Q: What does DD-PBE0 give for the N_O defect in amorphous InGaZnO4 with a low mass density of 5.24 g cm⁻³ (at an O position whose bonds measured 2.02 and 2.04 Å to Zn and 2.22 and 2.23 Å to In before the defect was created) (remark: a learned potential made the glass; not checked against measurements, and a related check on crystals missed; a single hole may be bound too weakly; one site in one model; includes a lasting rearrangement of the glass)?
A: The trap depth E_c − E_t (1+/0) is 1.52 eV and the trap level E_t − E_v (1+/0) is 2.39 eV.

Q: What does r²SCAN+rVV10 give for free-standing α-Al2O3 in the corundum structure (R-3c, (01-12) slab, thickness = 14 cation layers) (indices based on a 4.8 × 4.8 × 13.0 Å unit cell, bare surfaces) (remark: not checked against measurements)?
A: The mean cation q_Bader (cation layer 1 from the surface, two-face average) is 2.50 e, the mean cation q_Bader (cation layer 2 from the surface, two-face average) is 2.51 e, the mean cation q_Bader (cation layer 3 from the surface, two-face average) is 2.52 e, the mean cation q_Bader (cation layer 4 from the surface, two-face average) is 2.52 e, the mean cation q_Bader (cation layer 5 from the surface, two-face average) is 2.52 e and the mean cation q_Bader (cation layer 6 from the surface, two-face average) is 2.52 e.

Q: What does HSE06 give for the Ga vacancy in beta-Ga2O3 (charge -1, spin 1, on the Ga site with 4 O at a mean 1.84 Å, about C2h symmetry, nucleus: Ga with 6 O at 1.93 to 2.10 Å, 3.47 Å from the atom with the most spin, mean of 2 alike) (remark: the isotropic part lacks core polarization)?
A: The isotropic hf interaction constant a of ⁶⁹Ga is -1.06 MHz and the Ga-69 dipolar hyperfine constant A_dip (A∥ = A_iso + 2A_dip) is 0.21 MHz.

Q: What does PBE0-D3(BJ)//ωB97X-D3(BJ) give for the gas-phase ion-pair formation e⁻ + GeCl3(OMe) → GeCl3⁻ + OCH3⁺ (rearranged) + e⁻ (remark: not checked against measurements)?
A: The thermodynamic threshold energy at 0 K is 7.02 eV.